According to DFT-r2SCAN, cubic Cl6 K1 V1 in #216 (-2% uniaxial strain along [111]) (remark: doubtful) has a CBM effective mass of 1.86 m0.